Q: What does r2SCAN give for diffusion of the interstitial C along the Σ3 (112)[1-10] symmetric tilt grain boundary in fluorite CoSi2 (remark: not checked against measurements; some host atoms leave their sites in the lowest form; the defect's lowest form includes an antisite, and might come apart)?
A: The E_segr vs the same defect in bulk CoSi2 (<0 = bound) is -0.71 eV.

Task: estimate the rev-vdW-DF2 result for a 6-atom Ta cluster on monolayer MoSe2 (unreacted with the surface) (remark: the same calculation in r2SCAN+rVV10 missed its lab check; rests on an intact structure that is metastable against reacting with the surface; the flat form isn't level).
Answer: energy of the heaped or upright form relative to the flat-lying form -3.95 eV